DFT results

compound, symmetry, system, functional, result
Nb2La2BaO9, I4/mmm, -, MACE-MPA-0+D3(BJ) (machine-learned potential), wavenumber of the lowest-lying optical phonon at the Brillouin zone centre (negative if imaginary) -34.56 1/cm
Ca2HgO3, P-3m1, -, DFT-PBEsol, "wavenumber of the lowest-lying optical phonon at the Brillouin zone centre (negative if imaginary) 77.77 1/cm; mean high-frequency relative permittivity 5.338; n_avg (long-wavelength limit, mean over directions) 2.311"
TiNbNi2Cu2, P-3m1, -, PET-OMat-S (machine-learned potential), wavenumber of the lowest-lying optical phonon at the Brillouin zone centre (negative if imaginary) 88.75 1/cm
MgSc2Fe, P4/mmm, -2% biaxial strain in the (001) plane, HSE12, wavenumber of the lowest-lying optical phonon at the Brillouin zone centre (negative if imaginary) 174.6 1/cm
SrPbSTe, R3m, -, PET-MAD-S 1.6+D3(BJ) (machine-learned potential), wavenumber of the lowest-lying optical phonon at the Brillouin zone centre (negative if imaginary) 53.77 1/cm
RuFe3Cd4, P4/mmm, -, DFT-PBEsol, wavenumber of the lowest-lying optical phonon at the Brillouin zone centre (negative if imaginary) 74.93 1/cm
Ta2Pb, I4/mmm, -, AM05, wavenumber of the lowest-lying optical phonon at the Brillouin zone centre (negative if imaginary) 119.9 1/cm
AgPd2Sr2, P4/mbm, -, DFT-PBEsol, wavenumber of the lowest-lying optical phonon at the Brillouin zone centre (negative if imaginary) 40.49 1/cm
Nb4Ge4BiSb3, I4mm, -, PET-OMat-S (machine-learned potential), wavenumber of the lowest-lying optical phonon at the Brillouin zone centre (negative if imaginary) 88.68 1/cm
In6N3P2As, Pmm2, -, MACE-MPA-0 (machine-learned potential), wavenumber of the lowest-lying optical phonon at the Brillouin zone centre (negative if imaginary) -214.5 1/cm
CuSnF6, I4/m, -, DFT-PBEsol, wavenumber of the lowest-lying optical phonon at the Brillouin zone centre (negative if imaginary) -39.34 1/cm
Ba2SBr2, R-3m, -, rev-vdW-DF2, wavenumber of the lowest-lying optical phonon at the Brillouin zone centre (negative if imaginary) 47.03 1/cm
PbTi4SiC2, P-6m2, -, PET-OMAD-S (machine-learned potential), wavenumber of the lowest-lying optical phonon at the Brillouin zone centre (negative if imaginary) 56.04 1/cm
LiAlSn2O6, Pmm2, -, rigid-ion Morse (force field), wavenumber of the lowest-lying optical phonon at the Brillouin zone centre (negative if imaginary) -293.3 1/cm
HgLiFrSe2, I-4m2, -, PET-MAD-S 1.6 (machine-learned potential), wavenumber of the lowest-lying optical phonon at the Brillouin zone centre (negative if imaginary) 38.14 1/cm
Au2BaSi, P63/mmc, -, DFT-r2SCAN, wavenumber of the lowest-lying optical phonon at the Brillouin zone centre (negative if imaginary) 33.90 1/cm
CdZr4C2As, P-6m2, -, SevenNet-0 (machine-learned potential), wavenumber of the lowest-lying optical phonon at the Brillouin zone centre (negative if imaginary) 57.94 1/cm
ordered Cd2SnS0.5Te2.5, P3m1, -, DFT-PBEsol, wavenumber of the lowest-lying optical phonon at the Brillouin zone centre (negative if imaginary) 27.74 1/cm
Ga5SiTe4, I4/m, -, PET-OMat-S (machine-learned potential), wavenumber of the lowest-lying optical phonon at the Brillouin zone centre (negative if imaginary) -35.95 1/cm
Ga2Ag2MgSr, P-3m1, -, PET-OMat-S (machine-learned potential), wavenumber of the lowest-lying optical phonon at the Brillouin zone centre (negative if imaginary) 58.27 1/cm
Ca6SO2I6, P-31m, -, r2SCAN+D3(BJ)-ATM, "wavenumber of the lowest-lying optical phonon at the Brillouin zone centre (negative if imaginary) 26.60 1/cm; mean high-frequency relative permittivity 4.085; n_avg (long-wavelength limit, mean over directions) 2.021; birefringence n∥ − n⊥ relative to the optic axis -0.071"
AgAu3Bi4O8, R-3m, -, MACE-MPA-0 (machine-learned potential), wavenumber of the lowest-lying optical phonon at the Brillouin zone centre (negative if imaginary) -88.70 1/cm
CrSeO6, P4/mmm, -, CHGNet 0.3.0 (machine-learned potential), wavenumber of the lowest-lying optical phonon at the Brillouin zone centre (negative if imaginary) -322.4 1/cm
ordered Zn0.2Hg0.8Se0.4Te0.6, I-4m2, -, DFT-PBEsol, wavenumber of the lowest-lying optical phonon at the Brillouin zone centre (negative if imaginary) 16.35 1/cm